R-3m MoB2(10-11) on P4/nmm ZrSiS(001) | r2SCAN+rVV10 | W_sep 2.02 J/m² | shortest distance across the interface 1.91 Å | contact potential across the interface -0.35 eV
BaHI(001) grown on MgO(100) | r2SCAN+rVV10 with HSE06 band edges | VBM of BaHI relative to MgO 0.24 eV | CBM of BaHI relative to MgO -2.96 eV
Si(110)/SiO2 interface with interstitial Na, graded model, areal density 0.8 × 10¹⁴ cm⁻² | r²SCAN (remark: includes band bending; an idealized interface; this method failed its lab check) | dopant-induced potential step at the SiO2/Si interface (positive when SiO2 bands rise relative to Si) -1.17 eV
NiAl(110) bonded to AlF3(10−10) | r2SCAN+rVV10 | metal–substrate distance 2.49 Å
Fm-3m Au(111) on R-3m RbLuSe2(10-14) | r2SCAN+rVV10 (remark: this method failed a lab check: work of separation) | W_sep 0.82 J/m²
Pt2Si(112) contact on CoAl2O4(110) | r2SCAN+rVV10 with HSE06 band edges (remark: this method failed a lab check: a barrier's change between two metals on one substrate) | Schottky barrier to the conduction band 2.32 eV | Schottky barrier to the valence band 2.77 eV
tetragonal BaTiO3(100) grown on trigonal La2O3(0001) | r2SCAN+rVV10 with HSE06 band edges | VBM of BaTiO3 relative to La2O3 -0.24 eV | CBM of BaTiO3 relative to La2O3 -2.23 eV
YB4(110)/AlN(10-10) stack | r2SCAN+rVV10 | shortest distance across the interface 1.53 Å | interface dipole potential 0.55 eV
P-3m1 Pr2O3(0001) on Cmm2 V2MoO8(100) | r2SCAN+rVV10 with HSE06 band edges (remark: 4f levels left out) | VBM of Pr2O3 relative to V2MoO8 0.77 eV | CBM of Pr2O3 relative to V2MoO8 4.02 eV
Si0.6Be0.4O0.97N0.42/4H-SiC stack | r2SCAN with hybrid band edges (remark: a learned potential made the glass; this method failed a lab check: barrier for electrons) | conduction band offset (Si0.6Be0.4O0.97N0.42 relative to 4H-SiC) 2.49 eV
Co2Si(100)/hexagonal CdSe(11-20) stack | r2SCAN+rVV10 (remark: this method failed a lab check: work of separation) | W_sep 1.90 J/m²
Pm-3m ScAl3(111) on Fm-3m Li2O(111) | r2SCAN+rVV10 (remark: this method failed a lab check: work of separation) | W_sep 0.75 J/m²